Task: estimate the PET-OMAD-S+D3(BJ) (machine-learned potential) result for GaAl2Sb3 (P3m1, trigonal) (remark: without LO-TO splitting).
Answer: ω_max(Γ) 335 1/cm

Task: estimate the LDA result for guyanaite (HCrO2) (Pmn2_1, orthorhombic) (remark: not the ground state).
Answer: maximum spin magnetic moment on a single atom 2.816 Bohr magnetons and E − E(Cmcm) -33.23 meV per atom

Task: estimate the LDA result for CoNi3Si4 (Pm).
Answer: electronic density of states near the Fermi level (within about 0.2 eV) 0.277 states/eV per atom

Q: What does r2SCAN give for silicon(IV) oxide (SiO2) (Cmcm, orthorhombic)?
A: The lattice parameter along the a axis is 9.591 angstrom, the unit-cell parameter b is 10.35 angstrom, the c lattice constant is 8.997 angstrom, the density ρ is 1.788 g/cc, the average distance from each atom to its closest neighbor is 1.604 angstrom and the shortest center-to-vertex distance in the O coordination polyhedron is 1.598 angstrom.
Experiment gives SiO2 (phase not stated) a density of 2.65 g/cm³ (crystalline).

Task: estimate the PET-OMAD-S (machine-learned potential) result for Ta3Nb2C5 (C2/m, monoclinic) (-1% uniaxial strain along [010]).
Answer: V/N 11 Å³/atom

Task: estimate the LDA result for neodymium copper oxide (Nd2CuO4) (I4/mmm, tetragonal) (-1.5% uniaxial strain along [001]).
Answer: average strain perpendicular to the loading direction 0.266 %

Q: What does LDA give for a 2D slab of ScSbSeTe2 (-1% uniaxial strain along a shortest lattice vector) (remark: doubtful: the k-points may have missed a band edge, or a crossing of bands)?
A: The ionization potential is 6.0 eV.

Task: estimate the LAK result for SnPb (Fm-3m, cubic).
Answer: V/N 35 Å³/atom